According to HSE06@PBE, Li16Sb2N8O (space group R-3) has a theoretical electronic band gap of 3.59 eV.
According to TPSS, WSeTe (space group P6_3mc) has a theoretical electronic band gap of 0.79 eV.